{"compound": "MoHfAs4(010)", "space_group": "#8", "system": "8.4 Å thick", "method": "RPBE", "electron work function [eV]": 4.3}
{"compound": "HgCd2Te3", "space_group": "#156", "system": "Tl_Hg, 1 in every 4 substituted", "method": "GGA-PBEsol", "remark": "doubtful: the moment doesn't fit the electron count, so bands are partly filled on this k-mesh", "M_tot per cell [μ_B]": 0.559, "maximum atom-resolved spin moment [μ_B]": 0.087}
{"compound": "ordered Mg0.5Cd0.5SO4", "space_group": "#38", "method": "DFT-LDA", "remark": "doubtful", "hole effective mass (harmonic mean over directions) [mₑ]": 2.908}
{"compound": "CuSnO2", "space_group": "#99", "system": "free-standing 2D crystal, layer count 3", "method": "PBE+D3(BJ)", "remark": "doubtful", "electron work function [eV]": 4.9}